Calculated properties

Q: What does DFT-r2SCAN give for O2RbSb [P3121, #152]?
A: The net magnetic moment is 0.00 μB/atom.

Task: estimate the r²SCAN+D4 result for Bi2O4Pt [Cmce, #64].
Answer: net magnetic moment 0.00 μB/atom

Task: estimate the DFT-HSE06 result for Ba4Ca4F19H5Sr4 [C2, #5].
Answer: net magnetic moment 0.00 μB/atom

Q: What does DFT-r2SCAN give for MoSb2Te [P-1, #2]?
A: The net magnetic moment is 0.00 μB/atom.

Task: estimate the DFT-r2SCAN result for Fe6GeTe3 [P63/m, #176].
Answer: net magnetic moment 1.54 μB/atom

Q: What does HSE06+D3 give for gallium telluride [R3m, #160]?
A: The net magnetic moment is 0.00 μB/atom.

Task: estimate the DFT-r2SCAN result for indium nitride [Pnnm, #58].
Answer: net magnetic moment 0.00 μB/atom

Q: What does DFT-r2SCAN give for ordered In0.5Al0.5Te [I4/mcm, #140]?
A: The net magnetic moment is 0.00 μB/atom.

Q: What does DFT-r2SCAN give for Ga3AlTa2Sb2O16 [P1]?
A: The net magnetic moment is 0.00 μB/atom.

Task: estimate the DFT-r2SCAN result for Ca4Lu2O7 [Cmcm, #63].
Answer: net magnetic moment 0.00 μB/atom

Task: estimate the r²SCANh result for Ni3Sb4Th3 [I-43d, #220].
Answer: net magnetic moment 0.00 μB/atom

Task: estimate the DFT-r2SCAN result for antiperovskite Ca3BiN [Pm-3m].
Answer: net magnetic moment 0.00 μB/atom

Task: estimate the r²SCAN+rVV10 result for Ba8S3Sb2Te2 [C2/m, #12].
Answer: net magnetic moment 0.07 μB/atom

Task: estimate the DFT-r2SCAN result for GaSnSbO6 [Cmmm].
Answer: net magnetic moment 0.00 μB/atom

Q: What does r²SCAN+rVV10 give for Fe12Na12O48SeTe7 [R-3, #148]?
A: The net magnetic moment is 0.00 μB/atom.

Task: estimate the r²SCAN+rVV10 result for ordered GeSe0.75S0.25 [R-3m, #166].
Answer: net magnetic moment 0.00 μB/atom

Q: What does DFT-r2SCAN give for F6SnSr [R-3, #148]?
A: The net magnetic moment is 0.00 μB/atom.

Q: What does r²SCAN+rVV10 give for B2S4W [P3m1, #156]?
A: The net magnetic moment is 0.00 μB/atom.

Q: What does DFT-r2SCAN give for BiNaO6PrSc [Pc, #7] (remark: 4f moments left out)?
A: The net magnetic moment is 0.00 μB/atom.

Task: estimate the DFT-PBEsol result for N4NbTi2 [Cmmm, #65].
Answer: net magnetic moment 0.00 μB/atom

Task: estimate the r²SCAN+rVV10 result for AgClCsKSe [Cmc21, #36].
Answer: net magnetic moment 0.00 μB/atom

Task: estimate the r²SCAN+rVV10 result for Pb13Bi10Te15 [C2/m].
Answer: net magnetic moment 0.00 μB/atom

Task: estimate the DFT-HSE06 result for As4Cu4S3SeSi4 [Cm, #8].
Answer: net magnetic moment 0.00 μB/atom

Task: estimate the r²SCAN+rVV10 result for Sr3CaSe4 [Cmmm].
Answer: net magnetic moment 0.00 μB/atom

Task: estimate the DFT-r2SCAN result for CsLu3N6Zr2 [P-3m1, #164].
Answer: net magnetic moment 0.00 μB/atom

Task: estimate the HSEsol result for NbOsSb [F-43m].
Answer: net magnetic moment 0.00 μB/atom

Q: What does DFT-r2SCAN give for In4SnSe2S6 [Cm]?
A: The net magnetic moment is 0.00 μB/atom.

Q: What does DFT-r2SCAN give for Ba2Sc6Te9 [P-62m, #189] (remark: the magnetic order is undecided)?
A: The net magnetic moment is 0.00 μB/atom.

Q: What does DFT-r2SCAN give for FGa2H2NO8Sr6 [C2, #5]?
A: The net magnetic moment is 0.00 μB/atom.

Q: What does r²SCAN+rVV10 give for AlKNaNi2Rh2Si3 [P4/nmm, #129]?
A: The net magnetic moment is 0.00 μB/atom.

Task: estimate the HSE06+D3 result for ordered GaTe0.5S0.5 [Pmma, #51].
Answer: net magnetic moment 0.00 μB/atom

Task: estimate the DFT-r2SCAN result for Al7Au24ILa16 [Cm, #8].
Answer: net magnetic moment 0.00 μB/atom